DFT results

| Formula | Space group | Functional | Result |
|---|---|---|---|
| cubic Tl2TcCl6 | Fm-3m | r²SCAN+rVV10 | ratio of bulk modulus to shear modulus 2.15; longitudinal wave velocity 2.77 km s⁻¹; transverse sound velocity 1.48 km s⁻¹; average acoustic velocity 1.66 km s⁻¹; Debye temp. 167 K; minimum phonon thermal conductivity 0.37 W/mK |
| Dy2Ni2Sn | P4/mbm | r2SCAN meta-GGA | nearest-neighbour Ni–Ni distance 2.47 angstrom; minimum Dy–Ni interatomic distance 2.80 angstrom; minimum Ni–Sn interatomic distance 2.91 angstrom |
| monoclinic Tl2Dy2ZrSe6 | C2/m | r²SCAN+rVV10 | DOS effective mass m_d* of the conduction band 1.2 m0; effective DOS N_c (T = 300 K) 3.5e+19 cm⁻³; energy separation to the next conduction band 0.18 eV; hole eff. mass 0.42 m0; effective hole mass for density of states calculations 0.50 m0; valence-band effective DOS at 300 K 8.8e+18 cm⁻³ |
| monoclinic TiSbTe4 | C2/m | r²SCAN+rVV10 | EFG V_zz (Ti) 1.38 ×10²¹ V/m²; η_Q(Ti) 0.23; size of the Ti NMR quadrupolar coupling C_Q 8.22 MHz; highest Ti NQR frequency 1.75 MHz; EFG V_zz (Sb) 5.20 ×10²¹ V/m²; η_Q(Sb) 0.78 |